{"compound": "GdLa3O", "space_group": "Cmmm", "system": "substitutional Sc on the Gd site (Sc_Gd), 1-in-6 replacement", "method": "PBEsol", "cell parameter a [Å]": 7.177, "lattice parameter b [Å]": 7.186, "cell length c [Å]": 5.069, "mean distance between the dopant and its 12 nearest neighbours [Å]": 3.572, "relative change in volume per atom [%]": -0.458}
{"compound": "RuPS", "space_group": "P21/c", "method": "HSE06", "cell parameter a [Å]": 5.696, "lattice parameter b [Å]": 5.743, "cell length c [Å]": 5.767}
{"compound": "monoclinic LaTaO4", "method": "PBEsol", "minimum distance between any two atoms [Å]": 1.924}
{"compound": "InAl2As2Sb", "space_group": "P3m1", "method": "r2SCAN0", "calculated largest energy gap near the Fermi level [eV]": 0.993, "calculated energy of the lowest unoccupied state relative to the highest occupied state [eV]": 0.993}
{"compound": "ZrV2Te6", "system": "Bi substituting for Te (next to 2 V and 1 Zr) in a sheet, 1 in 18", "method": "r2SCAN+D3(BJ)-ATM", "remark": "doubtful: it includes the strain energy of another functional's geometry", "energy of substitution [eV]": 1.18}
{"compound": "CuPd7Ag10", "space_group": "P-1", "system": "close dopant pair", "method": "HSE06", "remark": "doubtful: it includes the strain energy of another functional's geometry", "defect pairing energy (negative when pairing is favourable) [eV]": 0.089}
{"compound": "SrO2", "space_group": "Immm", "system": "(100) slab, 18.9 Å thick layer", "method": "r2SCAN", "γ_surf [J/m^2]": 0.89}
{"compound": "stannite-type Cu2HgGeTe4", "system": "substitutional Zn on the Hg site (Zn_Hg), 1-in-4 replacement", "method": "HSE06", "calculated largest energy gap near the Fermi level [eV]": 0.289, "calculated energy of the lowest unoccupied state relative to the highest occupied state [eV]": 0.289}
{"compound": "ZnAlAsS", "space_group": "R3m", "system": "(11-20) slab, 7.8 Å thick layer", "method": "HSE06", "mean nearest-neighbor separation [Å]": 2.322, "film thickness measured between the outermost atomic centers [Å]": 6.608, "minimum distance between any two atoms [Å]": 2.233}
{"compound": "TiW2NbO8", "space_group": "Pmm2", "method": "PBEsol", "electronic density of states near the Fermi level (within about 0.4 eV) [states/eV per atom]": 0.446}
{"compound": "BaAg2F12", "space_group": "P-4m2", "method": "MN12-SX", "calculated bandgap [eV]": 4.06}
{"compound": "Ta2WMoSe8", "space_group": "P1", "system": "neutral W-on-Se antisite defect (W_Se) (site 5 of 8), 24-atom supercell", "method": "rVV10", "electronic density of states near the Fermi level (within about 0.4 eV) [states/eV per atom]": 0.378}